{"formula": "Pd2AgGe", "sg": "P4/mmm", "case": "on the lattice of Pd2AgSn", "xc": "PBEsol", "near-Fermi-level density of states (DOS, window half-width ≈ 0.2 eV) [states/eV per atom]": 0.692, "mean Fermi velocity ⟨vF⟩ [10⁵ m/s]": 4.194}
{"formula": "MoAg", "sg": "Pmma", "xc": "EAM (force field)", "minimum optical phonon frequency ω_min at the Γ point (imaginary modes negative) [cm-1]": 61.45}
{"formula": "TaMoCo6", "sg": "I4mm, tetragonal", "xc": "EAM (force field)", "elastic constant C44 [GPa]": 105.2, "VRH Poisson's ratio": 0.367, "longitudinal wave velocity of the polycrystalline aggregate [km s⁻¹]": 4.927, "transverse wave speed cT in a polycrystalline solid [km s⁻¹]": 2.258, "Debye temperature from elastic constants [K]": 327.9}
{"formula": "U2Ni3Al", "sg": "P63/mmc, hexagonal", "case": "+2.4% uniaxial strain along [11-20], other dimensions held", "xc": "SevenNet-0 (machine-learned potential)", "energy difference ΔE with respect to the unstrained lattice [meV atom⁻¹]": -6.396, "applied uniaxial stress (σ > 0 for tension) [GPa]": -0.340}